TiAgCu2 (I4/mmm), in the TiRhCu2 lattice by SCAN → N(E) within ~0.2 eV of EF 0.677 states/eV per atom, Fermi velocity averaged over the Fermi surface 2.933 10⁵ m/s
Li2Nb2Se3S (P3m1), +3% strain along the [11-20] axis, no transverse cell relaxation by optB88-vdW → computed lowest direct bandgap 1.042 eV
Ti2SiGe (P2/m) by DFT-r2SCAN (remark: doubtful) → Fermi velocity averaged over the Fermi surface 3.634 10⁵ m/s
AgCuBi2S2Te2 (C2) by DFT-r2SCAN → orientationally averaged effective hole mass (harmonic average) 0.641 m0
AsP3O4F4 (P1) by r2SCAN+D3(BJ) → ΔHf -1.94 eV per atom
GeClBr (C2/m) by DFT (LDA) → lowest ω_opt(Γ) (< 0 if imaginary) 59.26 1/cm
rock-salt PbSe (Fm-3m), at 2 GPa by DFT-HSE06 → computed band-gap energy 0.64 eV; vs experimental value: PbSe (Fm-3m) at ambient pressure: band gap = 0.27 eV (approximate)
ZnNbF6 (P312) by DFT-PBEsol → elastic stiffness coefficient c33 103.2 GPa, elastic stiffness coefficient c44 34.94 GPa, polycrystalline Poisson's ratio ν (Hill average) 0.296, longitudinal wave velocity of the polycrystalline aggregate 4.209 km/s, vt (polycrystal) 2.264 km/s, Debye characteristic temperature from elastic data 321.1 K